Computed values

trigonal Al1 In1 N2 (P3m1, #156), C substitutional on N (next to 4 Al), dopant: C, 6.25%; LDA (remark: doubtful); M$_{tot}$ per cell: 0.996 μB
monoclinic As6 Ga5 In1 (Cm, #8), Fe substitutional on Ga (site 4 of 5), dopant: Fe, 10%; PBEsol (remark: doubtful: the moment doesn't fit the electron count, so bands are partly filled on this k-mesh); M$_{tot}$ per cell: 4.066 μB; largest atomic spin magnetic moment: 3.194 μB